1. Zn2GaCr3Se8 (R-3m): r²SCAN net spin moment 0.00 μB per atom
2. Sc<sub>2</sub>Co<sub>3</sub>Zn (No. 166): r²SCAN electric field gradient V<sub>zz</sub> at Sc -0.93 ×10²¹ V/m², Sc quadrupolar asymmetry parameter η<sub>Q</sub> 0.00, unsigned quadrupole coupling constant (QCC) of Sc 4.93 MHz, Sc NQR frequency ν<sub>NQR</sub> (highest line) 1.06 MHz, electric field gradient V<sub>zz</sub> at Co 1.16 ×10²¹ V/m², Co quadrupolar asymmetry parameter η<sub>Q</sub> 0.17
3. Ba<sub>2</sub>Pd<sub>5</sub>P (No. 107): r²SCAN minimum Pd–P interatomic distance 2.34 Å, minimum Ba–Pd interatomic distance 3.03 Å
4. K3Ir(CN)6 (Pbcn): r²SCAN average partial charge on potassium by Bader partitioning 0.89 e, average partial charge on iridium by Bader partitioning 1.10 e, average partial charge on carbon by Bader partitioning 0.84 e, average partial charge on nitrogen by Bader partitioning -1.47 e
5. La<sub>4</sub>FeSn (No. 71): r²SCAN density of electronic states at ε<sub>F</sub> 0.85 per eV per atom
6. TiIrCuGa (No. 216): r²SCAN ΔE<sub>f</sub> -0.56 eV/atom
7. Au<sub>4</sub>Be<sub>3</sub> (No. 139): r²SCAN interband ε<sub>2</sub> averaged over 800–2500 nm 28
8. C<sub>4</sub>H<sub>7</sub>N<sub>5</sub>O (No. 2): r2SCAN+rVV10 dE_g/dP -135 meV/GPa, calculated derivative of the band gap with respect to ln V 2.38 eV, calculated dE_g^dir/d ln V 0.93 eV, bulk modulus 17.7 GPa
9. Y<sub>3</sub>Mg<sub>3</sub>RhPdCu (No. 174): r²SCAN volume-normalized absorption cross section of a small nanosphere in water (400–700 nm) 20 μm²/μm³, volume-normalized absorption cross section of a small nanosphere in water (700–1350 nm) 5.3 μm²/μm³
10. ordered ScSe<sub>0.8</sub>S<sub>0.2</sub> (No. 71): r²SCAN compression modulus 91 GPa
11. CsNaBe<sub>2</sub>F<sub>6</sub> (No. 15): r²SCAN conduction-band density-of-states effective mass 0.55 m₀, effective density of states for electrons at T = 300 K 1e+19 cm⁻³, splitting between the lowest and second-lowest conduction bands 1.85 eV, effective mass of holes 3.7 m₀, effective hole mass for density of states calculations 5.7 m₀, effective density of states at the valence band edge at 300 K 3.4e+20 cm⁻³
12. C<sub>6</sub>H<sub>15</sub>N<sub>3</sub>O<sub>7</sub> (No. 15): r2SCAN+rVV10 average Bader volume of C 7.0 Å^3, average Bader volume of H 4.2 Å^3, average Bader volume of O 15.8 Å^3, average Bader volume of N 10.3 Å^3